Calculated properties

DFT-PBEsol gives a neutral Ag-on-Pd antisite defect in rhombohedral LaPdAg2In4 (R-3m, #166) (supercell of 32 atoms) a mean density of states in a window of roughly ±0.4 eV centred on EF of 0.402 states/eV per atom.
DFT-r2SCAN gives P substituting for As (next to 6 Ti) in TiNbCAs (P-6m2) (1 in 8) a cell length a of 3.271 Å, a c-axis lattice parameter of 11.81 Å, a mean distance between the dopant and its 6 nearest neighbours of 2.556 Å and an atomic volume change ΔΩ/Ω0 of -0.638 %.